With HSE06 ΔSCF on r²SCAN+rVV10 geometries, we obtain for a surface Hf atom (bonded to 6 O; 0.9 Å below the adsorbate-free surface's top heavy atom) beside intact adsorbed Ru(EtCp)2 on clean (001)-oriented monoclinic HfO2 surface (0.95 nm⁻² coverage) (remark: its lab check passed, but had no case like this; the surface is metastable, as it has a lower form; partly dissociated, with a bond stretched by over 18%; a bond of the surface opens; less sure, as electrons probably drifted into a level that the hole pulls down; less sure for a transition metal in a compound) a core-level Hf 4f7/2 binding-energy shift (relative to the substrate's own line) of -0.09 eV.
With PBEsol ΔSCF on r²SCAN+rVV10 geometries, we obtain for a Hf atom (in HfI2; bonded to 2 I, and to 3 Si and 3 Ni of the surface) of reacted HfI4 (split into HfI2 (on Ni and Si), I (on Ni) and I (on Si)) on bare NiSi(010), in the setting Pnma, whose b is the shortest axis (coverage 0.89 per nm²) (remark: not checked against measurements; the thin slab distorts; the surface is metastable, as it has a lower form; other products may be lower; less sure for a transition metal in a compound) a core-level Hf 4f7/2 binding-energy shift (relative to Hf bonded to 4 I in gaseous HfI4, after adding the adsorbate-free surface's work function) of -3.39 eV.
Calculations on a Hf atom (bonded to 4 I, and to Co and 3 Si of the surface) of intact adsorbed HfI4 on bare CoSi2(111), ending in a Si-Co-Si trilayer (coverage 0.91 per nm²) with PBEsol ΔSCF on r²SCAN+rVV10 geometries (remark: not checked against measurements; at best metastable, as a reacted form is lower; less sure for a transition metal in a compound) yield a core-level Hf 4f7/2 binding-energy shift (relative to Hf bonded to 4 I in gaseous HfI4, after adding the adsorbate-free surface's work function) of -2.10 eV.
With HSE06 ΔSCF on r²SCAN+rVV10 geometries, we obtain for a Hf atom (bonded to 4 I, and to O of the surface) of intact adsorbed HfI4 on amorphous Si2N2O terminated with 1.7 NH2, 3.4 OH and 3.4 NH per nm² (0.85 nm⁻² coverage) (remark: not checked against measurements; one small patch, and a learned potential made the glass; the surface is metastable, as it has a lower form; a bond of the surface opens; less sure for a transition metal in a compound) a core-level Hf 4f7/2 binding-energy shift (relative to Hf bonded to 4 I in gaseous HfI4) of -2.22 eV.
With r²SCAN ΔSCF on r²SCAN+rVV10 geometries, we obtain for a Hf atom (in C13H17HfO; bonded to O and 10 C, and to O of the surface) of reacted Hf(MeCp)2Me(OMe) (split into C13H17HfO (on O) and CH3 (on Ru)) on Ru(0001), with a quarter layer of O in hcp hollows (2×2) (coverage 0.57 per nm²) (remark: not checked against measurements; other products may be lower; less sure for a transition metal in a compound) a core-level Hf 4f7/2 binding-energy shift (relative to Hf bonded to O and 11 C in gaseous Hf(MeCp)2Me(OMe), after adding the adsorbate-free surface's work function) of 0.49 eV, an initial-state part of the Hf 4f7/2 shift (relative to Hf bonded to O and 11 C in gaseous Hf(MeCp)2Me(OMe), after adding the adsorbate-free surface's work function) of 2.15 eV and a final-state (screening) part of the Hf 4f7/2 shift (relative to Hf bonded to O and 11 C in gaseous Hf(MeCp)2Me(OMe), after adding the adsorbate-free surface's work function) of -1.66 eV.
With PBEsol ΔSCF on r²SCAN+rVV10 geometries, we obtain for a Hf atom (in C11H24HfN3; bonded to 3 N and 5 C, and to O of the surface) of reacted HfCp(NMe2)3 (turned into C11H24HfN3 (with H from the slab, on O)) on β-Si3N4(0001) with 6.0 OH and 6.0 NH per nm² (coverage 0.67 per nm²) (remark: not checked against measurements; the surface is metastable, as it has a lower form; other products may be lower; less sure for a transition metal in a compound) a core-level Hf 4f7/2 binding-energy shift (relative to Hf bonded to 3 N and 5 C in gaseous HfCp(NMe2)3) of 0.64 eV.
Calculations on a Hf atom (in Cl2Hf; bonded to 2 Cl, and to 3 Ta of the surface) of reacted HfCl4 (split into Cl2Hf (on Ta) and 2 × Cl (on Ta)) on bare θ-TaN(0001), ending in Ta (1.12 nm⁻² coverage) with RPBE ΔSCF on r²SCAN+rVV10 geometries (remark: not checked against measurements; the surface is metastable, as it has a lower form; other products may be lower; less sure for a transition metal in a compound) yield a core-level Hf 4f7/2 binding-energy shift (relative to Hf bonded to 4 Cl in gaseous HfCl4, after adding the adsorbate-free surface's work function) of -4.22 eV.
With HSE06 ΔSCF on r²SCAN+rVV10 geometries, we obtain for a Hf atom (bonded to 4 N, and to O of the surface) of intact adsorbed Hf(NMe2)4 on pristine bixbyite-type In2O3(111) (0.56 nm⁻² coverage) (remark: not checked against measurements; less sure for a transition metal in a compound) a core-level Hf 4f7/2 binding-energy shift (relative to Hf bonded to 4 N in gaseous Hf(NMe2)4) of 0.74 eV.
With HSE06 ΔSCF on r²SCAN+rVV10 geometries, we obtain for a Hf atom (bonded to 4 O, and to O of the surface) of intact adsorbed Hf(OEt)4 on amorphous SiO2 with 4.1 OH per nm² (coverage 0.34 per nm²) (remark: not checked against measurements; one small patch, and a learned potential made the glass; the surface is metastable, as it has a lower form; at best metastable, as a reacted form is lower; less sure for a transition metal in a compound) a core-level Hf 4f7/2 binding-energy shift (relative to Hf bonded to 4 O in gaseous Hf(OEt)4) of 0.37 eV.
Calculations on a Hf atom (bonded to 4 N, and to 2 N of the surface) of intact adsorbed Hf(NEtMe)4 on bare AlN (10-10) substrate (0.59 nm⁻² coverage) with PBEsol ΔSCF on r²SCAN+rVV10 geometries (remark: not checked against measurements; partly dissociated, with a bond stretched by over 18%; at best metastable, as a reacted form is lower; less sure for a transition metal in a compound) yield a core-level Hf 4f7/2 binding-energy shift (relative to Hf bonded to 4 N in gaseous Hf(NEtMe)4) of 1.45 eV.
Calculations on a Hf atom (bonded to 4 O, and to 3 O of the surface) of intact adsorbed Hf(OiPr)4 on amorphous Al2O3 with a surface OH density of 7.2 nm⁻² (0.45 nm⁻² coverage) with r²SCAN ΔSCF on r²SCAN+rVV10 geometries (remark: not checked against measurements; one small patch, and a learned potential made the glass; the surface is metastable, as it has a lower form; less sure for a transition metal in a compound) yield a core-level Hf 4f7/2 binding-energy shift (relative to Hf bonded to 4 O in gaseous Hf(OiPr)4) of 0.04 eV, an initial-state part of the Hf 4f7/2 shift (relative to Hf bonded to 4 O in gaseous Hf(OiPr)4) of 0.81 eV and a final-state (screening) part of the Hf 4f7/2 shift (relative to Hf bonded to 4 O in gaseous Hf(OiPr)4) of -0.77 eV.
With r²SCAN ΔSCF on r²SCAN+rVV10 geometries, we obtain for a Hf atom (bonded to 4 N) of intact adsorbed Hf(NEt2)4 on pristine Mo(110) (0.65 nm⁻² coverage) (remark: not checked against measurements; less sure for a transition metal in a compound) a core-level Hf 4f7/2 binding-energy shift (relative to Hf bonded to 4 N in gaseous Hf(NEt2)4, after adding the adsorbate-free surface's work function) of 0.09 eV, an initial-state part of the Hf 4f7/2 shift (relative to Hf bonded to 4 N in gaseous Hf(NEt2)4, after adding the adsorbate-free surface's work function) of 2.45 eV and a final-state (screening) part of the Hf 4f7/2 shift (relative to Hf bonded to 4 N in gaseous Hf(NEt2)4, after adding the adsorbate-free surface's work function) of -2.36 eV.